Simulation summary

formula	space group	system	method	remark	result
Si(110), with one H on each top Si atom	-	etch step (*Si)(*SiH)2SiH + H2(g) → (*Si)(*SiH)SiH2 + *SiH2 (H2 breaking the Si-Si chain bond), 1.25 nm² cell	transition-state theory on HSE06-D3(BJ)//r2SCAN+rVV10	r2SCAN+rVV10 missed its lab check on barriers	common logarithm of the rate in s⁻¹ per empty site for crossing the barrier from the gas at 1 Torr and 25 °C -44.1; common logarithm of the rate in s⁻¹ per empty site for crossing the barrier from the gas at 1 Torr and 250 °C -23.3; common logarithm of the rate in s⁻¹ per empty site for crossing the barrier from the gas at 1 Torr and 600 °C -12.2
pre-reaction complex of the gas-phase ligand exchange Rh(CH2CHCH2)(CO)2 + Al(CH3)3 → Rh(CH3)(CO)2 + Al(CH2CHCH2)(CH3)2	-	2S+1 = 1	ωB97X-D3(BJ)	-	Al–C distance (bond formed in the reaction) 3.37 Å; Mayer bond index of the Al-C bond that the reaction creates 0.00
monoclinic HfO2	#14	pair made of an O vacancy and In substituting for Hf, O site with 3 Hf ligands, mean bond length 2.08 Å, net spin moment 1 μB when the charge is 0 and 0 μB when it is -1	HISS	one charge is never the lowest (negative U); one vibration describes it poorly; the host also self-traps holes; such values missed their lab check	0 K emission peak width (FWHM) for capture of a VBM hole by the -1 charge state 0.47 eV
cubic rocksalt (B1) Zn0.67Mg0.33O doped with germanium on 2.08% of the cation sites, charge-balanced by vacancies on 2.08% of the cation sites	-	fully relaxed, single Zn30Mg16GeO48 SQS	PBEsol	the same calculation in r2SCAN+rVV10 missed its lab check	total energy difference with respect to the wurtzite phase 36.0 meV per formula unit
Ca2Cu	#62	lattice parameters b < a < c	r2SCAN	without dispersion, so weakly bound layers or chains may lie too far apart	a-axis length 6.083 Å; lattice constant b 4.144 Å; lattice constant c 14.542 Å
initially clean Al(111) after adsorption of 1.2 Br atoms per nm²	-	removal of one surface atom as AlBr(g), in-plane supercell area: 0.83 nm2	RPBE//r2SCAN+rVV10	not checked against measurements; an upper bound	lowest removal energy found among the sites, with any ligands supplied by the surface 1.92 eV
HfZrO4	#7	Ti substituting for Hf, polar orthorhombic phase, Hf and Zr in alternate (001) planes, charge -2, spin 1, about C1 symmetry, nucleus: Zr with 7 O at 2.05 to 2.34 Å, 3.38 Å from the atom with the most spin	HSE06	hardly checked against measurements for such a metal; the isotropic part lacks core polarization	axial hyperfine parameter b of ⁹¹Zr (defined by A∥ = a + 2b) -0.21 MHz
an isolated pair of neutral C and W atoms	-	lowest electronic state found, spin-unrestricted	scalar-relativistic r2SCAN	-	Nα − Nβ at R = 0.2 Å 0.00; Nα − Nβ at R = 0.25 Å 0.00; Nα − Nβ at R = 0.3 Å 0.00; Nα − Nβ at R = 0.35 Å 0.00; Nα − Nβ at R = 0.4 Å 0.00; Nα − Nβ at R = 0.45 Å 0.00
clean Ru(0001)	-	reaction RuCp2 → C10H9Ru* + H* (by C-H scission; RuCp2 = bis(cyclopentadienyl)ruthenium) at a full inhibitor layer of butanethiol (bound by BuSH → C4H9S* + ½ H2; 5.7 per nm²), 1.57 nm² periodic slab model	rev-vdW-DF2//r2SCAN+rVV10	not checked against measurements; from a constrained structure, not a true saddle	transition-state energy referenced to the reactants at infinite separation 5.98 eV; activation barrier relative to the adsorbed state 6.50 eV; increase in TS energy caused by the inhibitor, relative to the uninhibited surface, each at its best site 7.69 eV
cleavage of Ir(PF3)2* into Ir(PF3)* and PF3* on IrSi(011) terminated by Si (axis convention b < a < c)	-	-	harmonic transition-state theory on optB88-vdW//rev-vdW-DF2	the same calculation in rev-vdW-DF2 missed its lab check on barriers	base-10 logarithm of the forward reaction rate constant in s⁻¹ at 200 °C 0.0; base-10 logarithm of the forward reaction rate constant in s⁻¹ at 300 °C 2.2; base-10 logarithm of the forward reaction rate constant in s⁻¹ at 400 °C 3.7; base-10 logarithm of the per-site reverse rate constant in s⁻¹ at 300 °C and unit coverages 6.5
the reaction CH2CHC* → CHCHC* + H* on Ru/Si-terminated CsCl-type RuSi(110)	-	-	rev-vdW-DF2	not checked against measurements	ΔEr (each adsorbed species calculated separately) 0.33 eV
RuTi	Pm-3m	slip by [001] on (110)	r2SCAN	-	modulus of the Burgers vector for this slip 3.066 Å